Sn2In3AuS8 in R3m, neutral indium vacancy, 28-atom host supercell by r2SCAN meta-GGA -> N(E) within ~0.4 eV of EF 0.208 states/eV per atom
Zr6MoAg in C2/m, (100) surface, 4.7 Å film by r2SCAN+SOC (remark: doubtful: it includes the strain energy of another functional's geometry) -> specific surface energy 1.54 J m-2
Zr3NbAl12 in P4mm, neutral Zr vacancy (site 1 of 3), 64-atom cell, from the pure elements by r2SCAN+SOC -> formation energy E_f 2.80 eV
(110)-oriented TiNiZnIn surface in F-43m, 8.7 Å thick film by MVS (remark: doubtful: the gap is so narrow that the bands may be crossed or inverted) -> calculated smallest valence-to-conduction band gap at the same k-point 0.048 eV